We ran MACE-MPA-0 (machine-learned potential) on lanthanum lutetium oxide (C2/m) and found that its lowest optical phonon at the zone centre (negative if imaginary) is -103.3 cm⁻¹.
We ran DFT (PBEsol) on Ca2MnZnO6 (P4/mmm) and found that its volume is 10.8 Å³ per atom.
We ran MS2 on Al3P2As (P3m1) and found that its volume is 21.3 Å³ per atom.
When In2Ga3AsN4 (P1) (uniaxial strain ∥ [001]: +2.4%, transverse dimensions constant) is calculated with DFT (PBEsol), the energy relative to the unstrained cell is 6.124 meV/atom and the uniaxial stress, positive in tension is 5.429 GPa.
When SbCoO3 (R3) is calculated with DFT (PBE), the largest spin moment on one atom is 2.314 μB.
We ran r2SCAN+rVV10 on In2FeF4 (I4/mmm) (remark: doubtful: it includes the strain energy of another functional's geometry) and found that its formation energy is -1.93 eV per atom.
When a sheet of GaTe (+1% uniaxial strain in its plane, at right angles to a shortest lattice vector) is calculated with HSE06@PBE, the calculated smallest direct gap is 2.123 eV.
When NiAs-type chromium antimonide (P63/mmc) (biaxially strained by +3.6% in the (10-10) plane, cell otherwise fixed) is calculated with WC, the net magnetic moment is 1.47 μB per atom.